DFT-PBEsol gives orthorhombic Zn₂Al (Cmmm) a DOS within ~0.2 eV of EF of 0.282 states/eV per atom.